DFT results

PET-OMat-S (machine-learned potential) predicts that RbHS (Cmc21) (at 3 GPa) has an enthalpy relative to the Cmcm structure of 2.110 meV/atom.